[HSE06] monoclinic Rb3LaCl6 (010) (C2/m, No. 12), 16.0 Å slab: surface energy = 0.11 J/m²
[BEEF-vdW] ZrSi2-type HfGe2 (100), 9.5 Å slab (remark: doubtful: it includes the strain energy of another functional's geometry): surface energy = 1.58 J/m²
[r2SCAN+rVV10] SrIn5 (P6/mmm), (10-10) surface, 13.4 Å film: surface energy = 0.80 J/m²
[r2SCAN] tetragonal WCo3Al2 (101) (P4/mmm, No. 123), 5.3 Å slab (remark: doubtful: the cells may be in different spin or electronic states, so their differences needn't come from the stated change): surface energy = 3.08 J/m²
[PBEsol] tetragonal La2Rh2Au (100) (P4/mbm, No. 127), 3.7 Å slab: surface energy = 1.15 J/m²
[PBEsol] tetragonal Mg5ZnGa4 (110) (P4/mmm, No. 123), 7.0 Å slab (remark: doubtful: the cells may differ in a second way, such as a distortion that only some of them made, so their differences needn't come from the stated change): surface energy = 0.73 J/m²
[MS-PBEl] monoclinic Ba2SiO2S2 (010) (P21/m, No. 11), 12.1 Å slab (remark: doubtful: it includes the strain energy of another functional's geometry): surface energy = 0.38 J/m²
[r2SCAN] orthorhombic ScTi3 (001) (Pmmn, No. 59), 15.7 Å slab: surface energy = 1.72 J/m²
[PET-OMat-S (machine-learned potential)] hexagonal YPtNi (10-10) (P-62m, No. 189), 17.6 Å slab: surface energy = 1.46 J/m²
[vdW-DF-C09] orthorhombic BaPtZn3 (010) (Cmc21, No. 36), 6.0 Å slab (remark: doubtful: it includes the strain energy of another functional's geometry): surface energy = 1.11 J/m²
[MACE-MPA-0 (machine-learned potential)] cubic Li2CdSb (110) (Fm-3m, No. 225), 4.7 Å slab: surface energy = 0.40 J/m²
[r2SCAN+SOC] hexagonal HfPo (11-20) (P63/mmc, No. 194), 7.4 Å slab (remark: doubtful: it includes the strain energy of another functional's geometry): surface energy = 0.52 J/m²
[PBEsol] hexagonal BaRh2Sn (10-10) (P63/mmc, No. 194), 7.9 Å slab: surface energy = 1.37 J/m²
[SCAN+rVV10] cubic MgScZrIr (110) (F-43m, No. 216), 9.4 Å slab (remark: doubtful: it includes the strain energy of another functional's geometry): surface energy = 1.44 J/m²
[HSEsol] tetragonal YCo2Ge2 (100) (P4/nmm, No. 129), 8.0 Å slab (remark: doubtful: it includes the strain energy of another functional's geometry): surface energy = 1.82 J/m²
[r2SCAN+D3(BJ)] tetragonal Ag4Cu (110) (P4/mmm, No. 123), 6.1 Å slab: surface energy = 1.47 J/m²
[PET-OMat-S+D3(BJ) (machine-learned potential)] Hg2ZnSeTe2 (Cm), (010) surface, 8.8 Å film: surface energy = 0.32 J/m²
[PBEsol] orthorhombic V5Ir (010) (Cmmm, No. 65), 18.7 Å slab: surface energy = 3.36 J/m²
[optB86b-vdW] tetragonal HfRhNiZn (100) (I-4m2, No. 119), 10.1 Å slab (remark: doubtful: it includes the strain energy of another functional's geometry): surface energy = 2.18 J/m²
[WC] tetragonal V8Ru (110) (I4/mmm, No. 139), 6.3 Å slab (remark: doubtful: it includes the strain energy of another functional's geometry): surface energy = 3.20 J/m²
[PBEsol] Y5InAl4 (P4/mmm), (110) surface, 7.6 Å film: surface energy = 1.25 J/m²
[r2SCAN] tetragonal Ta3Mo2Fe (101) (P4/mmm, No. 123), 9.0 Å slab: surface energy = 3.18 J/m²
[HSE06] trigonal Li3LaAs2 (10-10) (P-3m1, No. 164), 7.5 Å slab: surface energy = 1.12 J/m²
[LDA] PdAuSnSb (P3m1), (11-20) surface, 8.4 Å film (remark: doubtful: it includes the strain energy of another functional's geometry): surface energy = 0.95 J/m²
[HSE06] tetragonal Ir2InGa (110) (P4/mmm, No. 123), 12.6 Å slab (remark: doubtful: it includes the strain energy of another functional's geometry): surface energy = 1.79 J/m²
[r2SCAN+rVV10] Ca2CdSb2 (Pnma), (010) surface, 9.2 Å film (remark: doubtful: it includes the strain energy of another functional's geometry): surface energy = 0.93 J/m²
[LDA] tetragonal Zr4CoNi (100) (I422, No. 97), 12.7 Å slab (remark: doubtful: it includes the strain energy of another functional's geometry): surface energy = 2.19 J/m²
[MACE-MPA-0 (machine-learned potential)] Ba2CoB2O6 (C2/m), (100) surface, 12.5 Å film (remark: not the ground state): surface energy = 0.66 J/m²
[HSE06] monoclinic MgAgF4 (001) (P21/c, No. 14), 10.8 Å slab (remark: doubtful: it includes the strain energy of another functional's geometry): surface energy = 0.45 J/m²
[PBEsol] orthorhombic Sr2Ir2CuSi3 (010) (Amm2, No. 38), 10.5 Å slab: surface energy = 1.38 J/m²
[r2SCAN] orthorhombic ZnSiO3 (100) (Pnma, No. 62), 9.8 Å slab: surface energy = 1.20 J/m²
[HSE06] Zr3MoC2N2 (Cm), (010) surface, 8.0 Å film (remark: doubtful: it includes the strain energy of another functional's geometry): surface energy = 2.73 J/m²